r²SCAN+rVV10 predicts that Co(acac)3 adsorbed on bare Cu(111) (adsorbed as the whole molecule, 0.67 per square nanometre) (remark: partly dissociated, with a bond stretched by over 18%) has a shortest Co(adsorbate)-Cu(surface) bond length of 2.60 angstrom, a shortest O(adsorbate)-Cu(surface) bond length of 2.02 angstrom, a largest-magnitude change in Co-O bond length on adsorption (signed) of 2.262 angstrom, a largest-magnitude change in C-O bond length on adsorption (signed) of 0.028 angstrom and a largest change in carbon-carbon bond length on adsorption of 0.020 angstrom.